Simulation summary

Within r²SCAN+D3(BJ)-ATM, GaInSe₄Zn (space group I4̄, No. 82) is found to have a volume of 25.3 Å³/atom.
Cl₄K₂Ni (space group P4/mmm, No. 123) was studied in PET-OMAD-S (machine-learned potential), where its elastic constant C44 equals 6.32 GPa, its Poisson's ratio (Hill average) equals 0.266, its longitudinal speed of sound in a polycrystal equals 3.148 km/s, its transverse speed of sound in a polycrystal equals 1.778 km/s and its elastic Debye temperature equals 194.3 K.
Within optB88-vdW, B₂Ru₃Sc (space group P6/mmm, No. 191) (same cell size and shape as LuRu₃B₂) is found to have a computed band gap of 0.00 eV.
Within PBEsol, Al5P3As2 (space group Imm2) (at 1 GPa) (remark: without LO-TO splitting) is found to have a top optical phonon of 443 cm-1.
Within HSE06, NSc₂VZn (space group P4/mmm, No. 123) (remark: doubtful: it includes the strain energy of another functional's geometry) is found to have an energy of formation of -0.99 eV/atom.
ordered Zr₀.₅Ti₀.₂₅Hf₀.₂₅N (space group P3m1, No. 156) was studied in PET-OMat-S (machine-learned potential), where its lowest optical phonon at the zone centre (negative if imaginary) equals 89.30 cm⁻¹.
Within TASK, 2H-tungsten telluride (space group P6₃/mmc, No. 194) (+1% [0001] uniaxial strain) is found to have a computed smallest direct gap of 1.162 eV.
Within r2SCAN, ScInW2N6 (space group Pm) (remark: doubtful) is found to have a hole mass (harmonic mean over directions) of 0.906 m_e.
Within r2SCAN, CuInSb (space group F4̄3m, No. 216) (same cell size and shape as AgCuSb) is found to have a phonon-limited resistivity at 300 K of 7.7 μΩ cm.
BrILi₄O (space group I4mm, No. 107) was studied in PBEsol, where its computed smallest direct gap equals 4.494 eV.
La2PdIrMg4 (space group Amm2) was studied in vdW-DF-cx, where its density of states within about 0.2 eV of the Fermi level equals 0.599 states/eV per atom.
RbS₅Tl (space group Cm, No. 8) was studied in HLE16, where its mean electronic relative permittivity equals 3.508 and its long-wavelength refractive index (mean over directions) equals 1.873.